Computed values

r²SCAN+rVV10 on rescaled r²SCAN geometries gives B trapped at a vacancy of Si in TaSi2 (P6222) (remark: not checked against measurements) a log10 of the vacancies per host atom needed to trap half of the B (100 °C) of -31.8, a log10 of the vacancies per host atom needed to trap half of the B (400 °C) of -18.3 and a log10 of the vacancies per host atom needed to trap half of the B (800 °C) of -12.0. BEEF-vdW on rescaled rev-vdW-DF2 geometries gives diffusion of subsurface O toward the Ru(10-10) surface (subsurface (up to 2.15 Å deep) → surface, most stable site of each, for the weakest-bound O at 10.1 atoms/nm² (7/cell), others still adsorbed) (remark: not checked against measurements; a lower route may have been missed; the saddle leads to a state with another adatom moved; not the effective barrier, as the route passes a lower minimum that would trap the atom) an energy of the saddle point relative to the starting site (without zero-point energy) of 0.26 eV. r²SCAN gives a Zn atom (neighbours O at 2.00, 2.13 and 2.14 Å; H at 1.65 Å; nearest metal Zn at 2.81 Å; 1.65 Å from the defect) at an O vacancy holding one H (charge 0; as H on metal; the missing O was bonded to 1 Ga and 2 Zn; nearest metals Zn at 1.7 Å, Ga at 1.9 Å, Zn at 2.3 Å, Zn at 3.2 Å and Zn at 3.4 Å) in a-GaZnO (Ga:Zn = 1:2) (remark: a learned potential made the glass; it may ionize in a larger cell; this form is never the stable one in HSE06) a net s spin on the atom (in its PAW sphere) of 0.000 electrons, a net p spin on the atom (in its PAW sphere) of 0.015 electrons and a net d spin on the atom (in its PAW sphere) of 0.022 electrons. CCSD(T)//ωB97X-D3(BJ) predicts that the gas-phase dissociative ionization e⁻ + SiEt3Cl → SiEt2Cl⁺ + C2H5 + 2 e⁻ (remark: not checked against measurements) has a thermochemical threshold energy at 0 K of 10.38 eV. rev-vdW-DF2 gives CH3O adsorbed on Mo(110) precovered with 1.7 C6H6 per nm² (1.75 nm² cell) (remark: this method missed its lab check on clean surfaces) a formation energy (against CH4(g), H2O(g) and H2(g)) of -0.40 eV. r²SCAN ΔSCF predicts that the nearest metal to an H on metal at an O vacancy holding one H (charge -1; with two electrons trapped on metals) in amorphous In-Ga-Zn oxide (In:Ga:Zn = 1:4:1) (remark: not checked against measurements; a learned potential made the glass; some sites may ionize in a larger cell; some sites include a lasting rearrangement of the glass; most sites are probably less stable than at charge +1) has a scatter (1σ) of the core-level Ga 2p binding-energy shift (over 19 sites where that is Ga) of 0.30 eV and a scatter (1σ) of the core-level Zn 2p binding-energy shift (over 6 sites where that is Zn) of 0.40 eV. rev-vdW-DF2 gives the reaction AlH(CH3)2* → Al(CH3)2* + H* on Al-terminated RuAl(100) precovered with 2.5 Me-amd per nm² (1.61 nm² cell, Me-amd: N,N'-dimethylacetamidinate) (remark: this method missed its lab check on clean surfaces' barriers; the clean surface's cell may differ in width) an energy of the transition state less that on the clean surface, both relative to the gas of 0.14 eV. rev-vdW-DF2 predicts that Mo in place of one Si atom in the top plane of the Si/Ti-terminated Ti5Si3(0001) surface (remark: this method missed its lab check on pure metals) has a substitution energy (Mo taken from solid Mo, Si returned to solid Si) of 2.40 eV and a segregation energy (from the like site 5.1 Å deep, negative if this site is favored) of -0.48 eV. r²SCAN+rVV10//rev-vdW-DF2 predicts that the reaction CH* → C* + H* on Al-terminated D023-ZrAl3(110) (remark: the same calculation in rev-vdW-DF2 missed its lab check; the surface itself rearranges) has an activation barrier from the adsorbed reactant of 1.88 eV. HSE predicts that H interstitial near the Al2O3–Ge(001) interface (0.5 Å into the amorphous Al2O3 from interface 2, the lower (001) face of Ge against Al2O3, bonded to 1 O at charge +1, bonded to 1 O at charge -1) (remark: one site in one model; the H stays a proton, with its electrons on the stack's own atoms) has a net spin moment (charge state -1) of 0.00 μB, a length of the H atom's shortest bond, to O (charge state -1) of 0.972 Å and an intrinsic atomic orbital (IAO) charge of the H atom (charge state -1) of 0.39 e. r²SCAN ΔSCF on HSE06 geometries predicts that a Zr atom (bonded to 6 O at 1.97 to 2.23 Å; 2.4 Å from the defect's centre; 3.8 Å into the orthorhombic Hf0.5Zr0.5O2 from the interface) at an O vacancy (charge +2; 5.9 Å into the orthorhombic Hf0.5Zr0.5O2 from the interface) in a stack of layer of (100)-oriented o-Hf0.5Zr0.5O2 with an amorphous SiO2 underlayer (remark: atoms' shifts narrowly missed their lab check; one small model of the interface; the alloy is an ordered stand-in) has a core-level Zr 3d binding-energy shift (relative to the same atom without the defect) of 0.21 eV. rev-vdW-DF2 predicts that the reaction Pt(CH3)2(cod)* + O* → Pt(CH2)(CH3)(cod)* + OH* on Pt(111) (cod: 1,5-cyclooctadiene) (remark: a lower path, on which other bonds change too, may exist; a much lower path may exist) has a C-H distance in the transition state (breaking bond) of 1.31 Å, a H-O distance in the transition state (forming bond) of 1.58 Å, a magnitude of the transition state's imaginary frequency (rigid slab) of 646 cm-1, a net Bader charge on the adsorbate in the transition state of -0.09 e and a zero-point correction to the forward barrier of -0.08 eV. HSE06 ΔSCF on r²SCAN geometries gives the vacancy-zinc pair (VO–ZnCu) in copper oxide (Cu2O) (Pn-3m, cubic) (charge -1, atom: Zn with 1 O at 2.01 Å and 2 Cu at 2.44 to 2.58 Å, part of the defect) (remark: such values missed their lab check, which had only other elements) a core-level Zn 2p binding-energy shift (relative to Zn on Cu's site at charge +1) of -2.56 eV. optB88-vdW//rev-vdW-DF2 predicts that IrCl3* → IrCl2* + Cl* on Ir(111) precovered with 15.5 Zn/nm² (slab cell with a surface area of 1.03 nm²) (remark: the same calculation in rev-vdW-DF2 missed its lab check on clean surfaces' barriers) has an energy of the transition state relative to the gas-phase reactant of -3.65 eV and an energy of the transition state less that on the clean surface, both relative to the gas of 0.56 eV. r²SCAN predicts that ZrO2 (Pca2₁) doped with Sn at 6.25% of the cation sublattice ((111) film, -2% biaxial strain, Zr30Sn2O64 SQS cell, homogeneous polarization switching via the tetragonal phase) (remark: the same calculation in r2SCAN+rVV10 missed its lab check; real films switch at far lower fields) has an intrinsic coercive field from the path's steepest slope (forward) of 9.4 MV/cm and an intrinsic coercive field from the path's steepest slope (backward) of 9.5 MV/cm. RPBE//r²SCAN+rVV10 gives the reaction N2H4 → NHNH2* + H* (dissociative adsorption) on clean buckled-dimer Ge(100)-p(2×2) (in-plane supercell area 1.28 nm²) (remark: not checked against measurements) an adsorption energy before reaction (negative if bound) of -0.63 eV, a reaction energy (from the separated reactants to the product) of -0.16 eV and a reaction energy (from the separated reactants to the product, at the best site found) of -0.43 eV.